DFT results

Hf5Sn4 intermetallic (P6_3/mcm, hexagonal) (after r2SCAN structural relaxation) was studied in r2SCAN with spin–orbit coupling + Boltzmann transport with a constant mean free path (remark: not checked against measurements), where its relative resistivity change in a transverse magnetic field (orbital effect, averaged over three axes, B times mean free path of 100 T nm) equals 4.6 %, its relative resistivity change in a transverse magnetic field (orbital effect, averaged over three axes, B times mean free path of 1000 T nm) equals 91 %, its orbital contribution to the longitudinal magnetoresistance at Bλ = 100 T nm, averaged over x, y and z equals 1.6 % and its orbital contribution to the longitudinal magnetoresistance at Bλ = 1000 T nm, averaged over x, y and z equals 22 %.